Computed values

compound; space group; method; remark; bulk over shear modulus; longitudinal sound speed [km/s]; transverse sound speed [km/s]; mean sound speed [km/s]; Debye temperature [K]; minimum lattice thermal conductivity [W/(m K)]
rhombohedral La3Ca2; R-3m, rhombohedral; r2SCAN; metallic, and in good metals electrons carry most of the heat; 1.62; 3.04; 1.77; 1.96; 170; 0.31
tetragonal Ir5Sc3B2; P4/mbm, tetragonal; r2SCAN; metallic, and in good metals electrons carry most of the heat; 1.89; 5.37; 2.99; 3.33; 412; 1.1